First-principles data

Crystal  Symmetry  System  Functional  Remark  Result  lab value
amorphous InGaZnO_x (In/Ga/Zn molar ratio 5/1/6)  -  In atom (bonded to 6 O at 2.06 to 2.33 Å), defect-free, quenched sample 1  LAK on r2SCAN geometries  such values missed their lab check, which had only other elements; a learned potential made the glass  ¹¹⁵In nuclear quadrupole coupling constant (C_Q) -178 MHz  -
gas-phase reaction SiCl3(CH2CH2CH3) + Si(NH2)(OSiH3)3 → Si(OSiH3)3(NHSiCl2(CH2CH2CH3)) + HCl  -  second reactant: a molecular model of an amino group on oxide; surface modeled: silicon oxynitride  ωB97M-V//ωB97X-D3(BJ)  -  Eckart tunneling coefficient of the highest-lying transition state at 100 °C 1; Eckart tunneling coefficient of the highest-lying transition state at 200 °C 1; Eckart tunneling coefficient of the highest-lying transition state at 300 °C 1; Eckart tunneling coefficient of the highest-lying transition state at 400 °C 1  -
O2 adsorbed on the Ir(111) surface  -  -  RPBE//rev-vdW-DF2  the same calculation in rev-vdW-DF2 missed its lab check  chemisorption or physisorption energy (negative if bound) -0.87 eV; ΔE_form (ref. H2O(g) and H2(g)) 3.85 eV  -
reaction Cu(acac)2* → Cu(acac)* + acac* on Al-terminated θ-CuAl2(001) precovered with 3.8 CH3 per nm²  -  1.83 nm² cell, acac: acetylacetonate  optB88-vdW//rev-vdW-DF2  the same calculation in rev-vdW-DF2 missed its lab check on clean surfaces' barriers; the surface itself rearranges; it may split as it lands; the barrier may be far too high, as the path may not begin at the reactant's lowest pose; the layer rearranges into a higher form than its reference, and a lower one may exist; the search may have missed a lower arrangement of the layer; an earlier saddle may be higher  E_a from the adsorbed reactant 0.46 eV  -
gas-phase dissociative ionization e⁻ + AlMe → Al + CH3⁺ + 2 e⁻  -  -  CCSD(T)//ωB97X-D3(BJ)  not checked against measurements  E_th (thermochemical, 0 K) 12.85 eV  -
ZnO (wurtzite), Ca content 8.33% of cation sites  -  (0001) film at +3% biaxial strain, one quasi-random Zn44Ca4O48 cell  LDA  not checked against measurements  electromechanical coupling factor kt² 21.2 %  -
gas-phase reaction HN(CH3)2 + Si(OCH3)(OSiH3)3 → Si(OH)(OSiH3)3 + N(CH3)3  -  second reactant: a molecular model of a methoxy group; surface modeled: silica  PBE0-D3(BJ)//ωB97X-D3(BJ)  not checked against measurements  enthalpy change of the reaction at 298 K -38.9 kJ mol⁻¹  -
WC  P-6m2, hexagonal  suspended (0001)-oriented film, 1.28 nm in thickness,, 9 atomic layers, both faces W-terminated, 300 K, current along [1-100]  r2SCAN  not checked against measurements  ballistic Landauer conductance per width 6.49 G₀/nm; ballistic Landauer conductance per cross-sectional area G/A 0.394 ×10¹⁵ S/m²; ballistic conductance per unit area normalised by its bulk value 1.49; (σ/τ)/(σ/τ)_bulk at equal constant τ 1.48  -
electron-induced heterolysis P(NH2)2 → P(NH2)⁺ + NH2⁻ in the gas phase  -  -  r2SCAN-D4//ωB97X-D3(BJ)  not checked against measurements  E_th (thermochemical, 0 K) 10.22 eV  -
α-AlF3(01-12) decorated with a single added AlF3 unit  -  reaction Al* + 3 F* + PMe3(g) → AlF3(PMe3)(g) at the added Al atom (originally bonded to 5 F), 1.92 nm² cell  RPBE//r2SCAN+rVV10  not checked against measurements  overall energy of reaction per atom etched 0.50 eV  -
Rh  Fm-3m, cubic  in biaxial tension in (100), equal strains in the plane, free along its normal  r2SCAN  run without spin, though a magnetic state lies lower at the highest stress; past the first instability in r2SCAN  elastic strain energy per atom under a biaxial strain of 8% 189.6 meV atom⁻¹; elastic strain energy per atom under a biaxial strain of 9.3% 240.1 meV atom⁻¹; elastic strain energy per atom under a biaxial strain of 10% 269.3 meV atom⁻¹; elastic strain energy per atom under a biaxial strain of 10.5% 288.9 meV atom⁻¹; elastic strain energy per atom under a biaxial strain of 11% 307.9 meV atom⁻¹; elastic strain energy per atom under a biaxial strain of 12% 342.4 meV atom⁻¹  -
Si  Fd-3m, cubic  ordered substitutional alloy with Al occupying 1/16 of the Si sites, neutral Si15Al cell of symmetry F-43m, in tension along [111], other stresses relaxed  RPBE  -  true stress at 15% tensile strain 16.6 GPa; true stress at 17.5% tensile strain 17.4 GPa; true stress at 18.6% tensile strain 17.5 GPa; true stress at 20% tensile strain 17.4 GPa; true stress at 22.5% tensile strain 16.2 GPa  -
gas-phase reaction Ti(OiPr)4 + H2 → TiH(OiPr)3 + iPrOH  -  -  PBE0-D3(BJ)  not checked against measurements  reaction enthalpy ΔH_r at T = 298 K 138.9 kJ mol⁻¹; reaction entropy at a temperature of 298 K and a pressure of 1 bar 82 J/(mol K)  -
single Sb atom on suspended single-layer 1H-MoTe2 with one V_Te in the top face  -  at the transition state for passing through  r2SCAN+rVV10  -  vertical displacement from the sheet midplane, upward positive -1.90 Å; Sb Bader charge 0.19 e; Sb magnetic moment (Hirshfeld) 0.10 μB; total magnetization 1 μB; nearest-neighbor Sb–Mo distance 2.65 Å; nearest-neighbor Sb–Te distance 2.69 Å  -
fourth intermediate in the aqueous cleavage of the Si-N bond of Si(NH2)2F-N(SiH3)2 (a cluster model of silicon nitride) by H3PO4  -  3 further explicit waters, etchant at 1 mol/L, associative path; at this point: adduct  ωB97M-V/SMD//B3LYP-D4  -  Si–N(leaving group) Wiberg bond index 0.61; partial charge on the central Si from IAO population analysis 1.79 e; intrinsic atomic orbital (IAO) charge of the departing nitrogen -1.32 e  -
amorphous InGaZnO4 of low density (4.75 g/cm³)  -  O atom (bonded to 3 In; 3.04 Å from the defect) at interstitial H (charge -1; as a hydroxyl; nearest metals Zn at 2.6 Å, In at 2.8 Å, In at 2.8 Å, Zn at 2.9 Å and Zn at 3.1 Å)  r2SCAN  not checked against measurements; a learned potential made the glass; it may ionize in a larger cell; metals trap two of the electrons, and in HSE06 such forms are almost never as stable as charge +1; without the cell's charged background, about 0.2 eV higher per unit of positive charge; with the core hole its sign may differ  O 1s binding energy shift in the initial-state approximation, relative to the O mean in the pristine film -0.58 eV; O 1s binding energy shift without final-state effects, relative to the same atom in the absence of the defect -0.17 eV  -
reaction CoS2(g) → CoS(g) + S(g)  -  -  PBE0-D3(BJ)//ωB97X-D3(BJ)  not checked against measurements; a ground state's spin is unsure  bond cleavage energy at 0 K 2.71 eV  -
reaction TiCpCl* → TiCl* + (Cp)* on Si-terminated C54-TiSi2(111)  -  -  RPBE//rev-vdW-DF2  this method puts whole depositions too far uphill; the surface itself rearranges  surface reaction energy ΔE, each adsorbate in its own cell 0.44 eV  -
amorphous In-Ga-Zn oxide (In:Ga:Zn = 2:1:1)  -  O atom (of those within 4 Å) whose 1s level changes most at an O vacancy (charge +2)  r2SCAN ΔSCF  not checked against measurements; a learned potential made the glass; some sites aren't minima in HSE06; some sites include a lasting rearrangement of the glass  site-to-site variation (1σ) in the O 1s core-level shift across 26 sites 0.40 eV  -
Cu  Fm-3m  (301) surface, unreconstructed, vicinal to (100)  RPBE on rescaled PBEsol geometries  not checked against measurements  specific surface energy 1.34 J/m2  Cu (Fm-3m): mean surface energy = 1.65 J/m² (solid-vapor)
gas-phase dissociative ionization e⁻ + SiMe3(NHMe) → SiMe3 + NHMe⁺ (rearranged) + 2 e⁻  -  -  r2SCAN-D4//ωB97X-D3(BJ)  not checked against measurements  E_th (thermochemical, 0 K) 10.19 eV  -
scandium-doped Hf0.5Zr0.5O2 in the polar Pca2_1 phase, Sc on 6.25% of cation sites with compensating V_O on 1.56% of O sites  -  (111) film at -2% biaxial strain, one quasi-random Hf15Zr15Sc2O63 cell  r2SCAN+rVV10  -  cell volume per cation 32.75 Å3; average polar anion displacement relative to the fluorite structure 0.282 Å; mean biaxial stress (tension positive) -8.2 GPa  -
dissociation of adsorbed MoO2Cl into adsorbed MoO2 and Cl on Mo(110)  -  -  RPBE//rev-vdW-DF2  this method puts whole depositions too far uphill  surface reaction energy ΔE, each adsorbate in its own cell -0.39 eV  -
amorphous InGaZnO_x (In/Ga/Zn molar ratio 3/1/2)  -  O atom (bonded to 2 In and 1 Ga; 3.86 Å from the defect) at interstitial H (charge +1; as a hydroxyl; nearest metals Zn at 2.5 Å, In at 2.5 Å, Zn at 2.7 Å, In at 2.8 Å and Ga at 3.5 Å)  r2SCAN  not checked against measurements; a learned potential made the glass; includes a lasting rearrangement of the glass; without the cell's charged background, about 0.2 eV higher per unit of positive charge; with the core hole its sign may differ  O 1s binding energy shift in the initial-state approximation, relative to the O mean in the pristine film 0.20 eV; O 1s binding energy shift without final-state effects, relative to the same atom in the absence of the defect 0.05 eV  -
perovskite-structured SrTiO3 with 1 vacancy on the Sr sublattice and 1 on the O sublattice per 8 f.u.  -  lowest arrangement found, stress-free, space group Cm, pseudocubic axes a ≤ b ≤ c  PBEsol on r2SCAN+rVV10 geometries  this method missed its lab check  a-axis high-frequency permittivity ε_∞ 5.96; ε_∞ (E ∥ b) 5.96; high-frequency dielectric constant along c 5.81  -
bare wz-ZnO(10-10)  -  reaction Zn(tfac)* + Htfac(g) → Zn(tfac)2* + H* (on O) (tfac = trifluoroacetylacetonate) at a top Zn atom (originally bonded to 3 O), 1.34 nm² cell  RPBE//r2SCAN+rVV10  not checked against measurements; a state may be metastable; crowded by its periodic images  ΔE_rxn for the ligand-uptake step -0.20 eV  -
the aqueous cleavage of the Si-N bond of Si(NH2)2F-NH2 (a cluster model of silicon nitride) by water  -  3 further explicit waters, in pure water, an alternative to the lowest path found, associative path  DLPNO-CCSD(T)/CBS//B3LYP-D4 plus ωB97M-V/SMD solvation  this method missed its lab check; ωB97M-V's Si-N barriers are far below those from measured etch rates  Gibbs free energy of activation ΔG‡ at 25 °C for the greatest climb from the reactants or any previously reached minimum 79.2 kJ mol⁻¹  -
gas-phase reaction PH2(NMe2) → PH3 + MeN=CH2  -  -  r2SCAN-D4//PBE0-D3(BJ)  not checked against measurements  reaction enthalpy ΔH_r at T = 298 K 78.2 kJ mol⁻¹  -
initially bare bixbyite Y2O3(111), after replacing 6.2 O per nm² by 2 Cl each  -  1.94 nm² cell  RPBE//r2SCAN+rVV10  a rebuilt layer, which a real surface needn't reach  modification-induced vacuum level shift, measured against the potential deep inside the slab 2.39 eV  -
post-reactive complex in the gas-phase reaction of Ir(CH2CHCH2)(CO)3 with HCOOH to give Ir(HCOO)(CO)3 and CH3CHCH2  -  singlet  ωB97M-V//ωB97X-D3(BJ)  not checked against measurements  enthalpy change from the free reactants at 298 K -63.3 kJ mol⁻¹  -
monoclinic HfO2  P21/c  Se on O's site, on the O site with 3 Hf neighbours at a mean 2.08 Å, net spin 0 μB at charge +6 and 1 μB at charge +5, in a metastable form at charge +5  HISS  it has rearranged away from the named sites; one charge is never the lowest (negative U); an unsure charge correction; such values missed their lab check  vertical optical emission energy, conduction band to defect, charge +6 before capture 2.55 eV; vertical optical ionization energy, electron to the conduction band, initial charge state +5 6.45 eV  -
gas-phase ion-pair formation e⁻ + nPrOH → C2H5⁻ + CH2OH⁺ + e⁻  -  parent molecule: 1-propanol  ωB97M-V//ωB97X-D3(BJ)  not checked against measurements  E_th (thermochemical, 0 K) 11.33 eV  -